First-principles data

[DFT (r2SCAN)] GaGeO3 in P-31m, No. 162: calculated density = 5.08 g/cm3, decomposition energy (negative if stable) = 44 meV atom⁻¹, crystal binding energy relative to isolated atoms = 4.87 eV per atom